The reaction Si-O + HCl → Si-Cl + H-O of one molecule with one Si-O bond in amorphous SiO2 structure of typical density obtained via bond-switching moves (reacted configuration for one typical 1.62 Å bond, starting first shell of attacked Si: 4 O, of departing O: 2 Si, starting angle at O 127°) was studied in r²SCAN+rVV10 (remark: the glass is a bond-switching model), where its net Bader charge of the silicon atom under attack equals 3.20 e, its Bader charge q(O) of the leaving atom equals -1.45 e, its partial charge (Bader) on the molecule's Cl equals -0.77 e and its QTAIM charge of the transferred H atom equals 0.65 e.
Within r²SCAN+rVV10, the reaction Si-N + CH3OH → Si-OCH3 + H-N of one molecule with one Si-N bond in Si40O40N18C10H14 model of amorphous SiOCN with 11 at.% hydrogen (transition state (‡), representative 1.74 Å Si–N bond, Si with 2 O and 2 N, departing N with 3 Si at 107° and 124° to the bond) (remark: the glass is a bond-switching model) is found to have a net Bader charge of the silicon atom under attack of 3.17 e, a Bader charge q(N) of the leaving atom of -2.21 e, a partial charge (Bader) on the molecule's O of -1.27 e and a QTAIM charge of the transferred H atom of 0.56 e.